Simulation summary

With HSE06-D3(BJ)//r2SCAN+rVV10, we obtain for the reaction [C2H3O2]* + AlMe3 → Me* + [C2H3O2]AlMe2 (AlMe3 = trimethylaluminium) at a full inhibitor layer of acetic acid (bound by AcOH + OH* → C2H3O2* + H2O; 3.4 per nm²), less one molecule per cell, on amorphous SiO2 surface bearing 4.1 OH groups per nm² (1.45 nm² cell) (remark: not checked against measurements; from a constrained structure, not a true saddle; one patch of a glass that a learned potential made; the slab has a lower form) an E_TS − E(separated reactants) of 0.05 eV and a barrier height measured from the adsorbed state of 1.11 eV.